Calculations on t-phase Hf0.5Zr0.5O2 (space group P42/nmc) with 9.38 cation% Y and 9.38 cation% V (zero pressure, one Hf13Zr13Y3V3O64 SQS) with LDA (remark: not checked against measurements) yield a shortest edge of the pseudocubic cell of 5.030 Å, a middle edge of the pseudocubic cell of 5.058 Å and a longest edge of the pseudocubic cell of 5.116 Å.
With r2SCAN molecular dynamics, we obtain for the recoil ejection of Br from the surface of initially bare amorphous HfO2, then modified (O replaced by 2 Br: 0.8 per nm²) (kick along the outward normal to the Br atom, which has 2 Br-Hf bonds to the surface and lies 0.40 Å below the highest atom, 1.19 nm² cell at 0 K, one trajectory after a recoil of 6.696 eV) (remark: the fragment may still share charge with the slab where its flight was stopped; a learned potential made the glass) a rise of the Br (at 14.34 fs) of 0.57 Å, a rise of the Br (at 26.45 fs) of 1.01 Å, a rise of the Br (at 42.26 fs) of 1.55 Å, a rise of the Br (at 59.65 fs) of 2.08 Å, a rise of the Br (at 77.65 fs) of 2.57 Å and a rise of the Br (at 95.65 fs) of 3.02 Å.
Calculations on interstitial Au in ceria (ceric oxide) (Fm-3m) with HSE06 (remark: a lower state may be missing; spin-orbit coupling matters here, and is left out; less sure for a partly filled d or f shell; r2SCAN misplaces the host's 4f levels; an unsure finite-size correction; the host's gap may be too narrow; this method missed its lab check) yield a transition level above valence band (+5/+3) of 0.65 eV and a transition level below conduction band (+5/+3) of 2.98 eV.
With DD-r2SCAN, we obtain for the complex formed by C replacing O and S replacing O in α-quartz silicon(IV) oxide (P3221) (ground-state structure at each charge state q) (remark: the supercell may bias an open shell's anisotropy; not checked against measurements) a lowest principal value of the elastic dipole (positive if it expands the crystal) (charge +1, Fermi level at the valence band top) of -5.4 eV, a middle principal value of the elastic dipole (positive if it expands the crystal) (charge +1, Fermi level at the valence band top) of 2.5 eV and a highest principal value of the elastic dipole (positive if it expands the crystal) (charge +1, Fermi level at the valence band top) of 7.1 eV.
Calculations on an O atom (bonded to 3 Hf at 2.02 to 2.22 Å; 2.6 Å from the defect's centre; 3.7 Å into the monoclinic HfO2(010) from the electrode's outer plane) at interstitial O (1.9 Å into the monoclinic HfO2(010) from the electrode's outer plane) in a stack of monoclinic HfO2(010) film contacted on both sides by Pt(111) with PBEsol ΔSCF on r2SCAN geometries (remark: atoms' shifts narrowly missed their lab check; one small model of the interface; the oxide's binding energies are probably too high) yield a core-level O 1s binding energy (from the Fermi level, calibrated to one measured line) of 529.83 eV.
Calculations on HF2⁻ attack, with NH4⁺ present, on the Si-O bond of the BSG cluster Si(OH)3-OB(OH)2 in water (reactants plus 3 explicit H2O, preformed etchant complex conc. 1 M, associative mechanism) with ωB97M-V/SMD//B3LYP-D4 (remark: this method missed its lab check) yield an electronic energy of the reactant complex relative to the separated reactants of -56.2 kJ/mol, an electronic energy of the first transition state relative to the separated reactants (Si-F forms) of -33.1 kJ/mol, an electronic energy of the first intermediate relative to the separated reactants (adduct) of -60.4 kJ/mol, an electronic energy of the second transition state relative to the separated reactants (2 H transfers) of -35.1 kJ/mol, an electronic energy of the second intermediate relative to the separated reactants (adduct) of -54.1 kJ/mol and an electronic energy of the third transition state relative to the separated reactants (Si-O breaks) of -54.4 kJ/mol.
Calculations on the surface reaction CH3CHCHC_ads → CH3CCHC_ads + H_ads on CoSi2(110), Co/Si termination with harmonic transition-state theory on optB88-vdW//rev-vdW-DF2 (remark: the same calculation in rev-vdW-DF2 missed its lab check on barriers) yield a log10 of the forward rate constant in s⁻¹ (200 °C) of 8.9, a log10 of the forward rate constant in s⁻¹ (300 °C) of 9.5, a log10 of the forward rate constant in s⁻¹ (400 °C) of 10.0 and a log10 of the backward rate constant in s⁻¹ (300 °C, per site at unit coverages) of 9.3.
With HSE06-D3(BJ)//r2SCAN+rVV10, we obtain for the reaction OH* + H* → O* + H2(g) (elimination from an adsorbed fragment; the group's H leaves with the other site's H, and its O atom bonds to that site) at two neighbouring top atoms (Al-OH and Al-H) on otherwise hydrogen-covered AlN(0001) surface (H-covered to 0.75 monolayer, 1.00 nm² periodic surface cell) (remark: not checked against measurements; the surface rearranged as it relaxed) a desorption energy of the gaseous product of 0.21 eV.